DFT results

crystal, case, method, remark, transition level above valence band of amorphous ZrO2 (+3/+1) [eV]
an O vacancy with added H near the interface of amorphous ZrO2 on amorphous Al2O3, 0.1 Å into the amorphous Al2O3 from interface 1, DFT-r2SCAN, one site in one model; the passivant doesn't stay bonded at the defect; the defect moves or rebonds away from this site; includes a wider rearrangement of the stack; the same calculation in HSE06 missed its lab check, 2.92